Calculated properties

Calculations on the band of the O-H stretch of weakly hydrogen-bonded OH bonded to Si (one mode per cell) at the reacting site after the step O-MoCl4* + H2O → O-MoCl3(OH)* + HCl (earlier: MoCl5 binds at O-H and loses Cl as HCl) on (101) surface of α-cristobalite SiO₂ with 4.9 Q³ silanols/nm² (slab model with a cell area of 1.6 nm²) with r2SCAN+rVV10 (remark: such values missed their lab check in r2SCAN+rVV10; the product may have lower forms; rough for a hydrogen-bonded group) yield a 0→1 transition wavenumber (Morse oscillator estimate) of 3367 cm⁻¹. Calculations on the band of the symmetric N-H stretch of weakly hydrogen-bonded NH2 bonded to Si (2 modes per cell) at the reacting site before the step N-H* + SiMe2(NMe2)2 → N-SiMe(NMe2)2* + CH4 on β-Si₃N₄(0001) (NH₂: 6.0 nm⁻², NH: 6.0 nm⁻²) (slab model with a cell area of 1.5 nm²) with r2SCAN+rVV10 (remark: such values missed their lab check in r2SCAN+rVV10; rough for a hydrogen-bonded group) yield a 0→1 transition wavenumber (Morse oscillator estimate) of 3339 cm⁻¹.